Calculated properties

| Compound | Space group | Case | Theory | Remark | Result |
|---|---|---|---|---|---|
| NaBr·2H<sub>2</sub>O | P2<sub>1</sub>/c, No. 14 | (010) face, terminated by H over O, from the bulk band edges | HSE06 hybrid DFT | - | electron affinity (EA) 1.56 eV |
| 2H-MoS<sub>2</sub> | - | H<sub>i</sub>–N<sub>S</sub> pair | r2SCAN meta-GGA | - | pairing energy (> 0 is attractive) for (N<sub>S</sub>–H<sub>i</sub>) (q = 0) from N<sub>S</sub> (q = -1) + H<sub>i</sub> (q = +1) 2.75 eV |
| ScGa7N8 | Cm | N on Ga's site, site 4b at 0.34 0.25 0.17 | r2SCAN with HSE06 band edges | further charges may be stable | no. of unpaired e⁻ (charge +2) 0.00; no. of unpaired e⁻ (charge +1) 1; no. of unpaired e⁻ (charge 0) 0.00; no. of unpaired e⁻ (charge -1) 1 |
| Ba6RhPd | C2/m | - | r2SCAN+rVV10 | - | formation energy from the elements -0.26 eV atom⁻¹ |
| Sm2O2(CN2) | P-3m1 | interstitial N | r2SCAN with HSE06 band edges | further charges may be stable | no. of unpaired e⁻ (charge +3) 0.00; no. of unpaired e⁻ (charge +2) 1; no. of unpaired e⁻ (charge +1) 0.00; no. of unpaired e⁻ (charge 0) 1; no. of unpaired e⁻ (charge -1) 0.00; no. of unpaired e⁻ (charge -2) 1 |
| Cu<sub>2</sub>MgSiS<sub>4</sub> | I-42m, No. 121 | (105) face, terminated by S over Cu, Si, S and S, from the bulk band edges | r2SCAN meta-GGA | - | VBM depth below vacuum 5.30 eV |
| Ta<sub>3</sub>W | Cmmm, No. 65 | (111) face, terminated by a half layer of W over Ta | r2SCAN meta-GGA | - | specific surface energy 3.02 J/m^2 |
| Ta2C | Pnnm | - | r2SCAN meta-GGA | - | nearest-neighbour bond length d(Ta–C) 2.16 Å |